First-principles data

* CsOH (caesium hydroxide) (space group Cmc21): PBE+D3 cell length a 4.377 Å, b-axis lattice constant 11.434 Å, c-axis lattice parameter 4.459 Å